PbYInCl6 (space group P-31c, #163) / r2SCAN+rVV10 shifted to the HSE06 gap / photon energy at which the direct absorption coefficient reaches 1 μm⁻¹ 4.34 eV / theoretical excess of the optical onset over the energy gap 0.03 eV / photon energy at which the direct absorption coefficient reaches 10 μm⁻¹ 4.53 eV / direct contribution to the absorption coefficient at 589 nm 0.00 per μm / limiting efficiency of a 0.5-micrometre-thick solar cell based on the direct absorption spectrum 0.0 %
K2LiBe2F7 (space group P-42_1m, #113) / r2SCAN shifted to the HSE06 gap / photon energy at which the direct absorption coefficient reaches 1 μm⁻¹ 9.78 eV / theoretical excess of the optical onset over the energy gap 0.27 eV / photon energy at which the direct absorption coefficient reaches 10 μm⁻¹ 10.36 eV / direct contribution to the absorption coefficient at 589 nm 0.00 per μm / limiting efficiency of a 0.5-micrometre-thick solar cell based on the direct absorption spectrum 0.0 %
C6H8N2O6 (space group P-1, #2) / r2SCAN+rVV10 shifted to the HSE06 gap / photon energy at which the direct absorption coefficient reaches 1 μm⁻¹ 4.42 eV / theoretical excess of the optical onset over the energy gap 0.19 eV / photon energy at which the direct absorption coefficient reaches 10 μm⁻¹ 5.05 eV / direct contribution to the absorption coefficient at 589 nm 0.00 per μm / limiting efficiency of a 0.5-micrometre-thick solar cell based on the direct absorption spectrum 0.0 %
Sr2GaAlS5 (space group Cmc2_1, #36) / r2SCAN shifted to the HSE06 gap / photon energy at which the direct absorption coefficient reaches 1 μm⁻¹ 3.44 eV / theoretical excess of the optical onset over the energy gap 0.34 eV / photon energy at which the direct absorption coefficient reaches 10 μm⁻¹ 4.35 eV / direct contribution to the absorption coefficient at 589 nm 0.00 per μm / limiting efficiency of a 0.5-micrometre-thick solar cell based on the direct absorption spectrum 1.6 %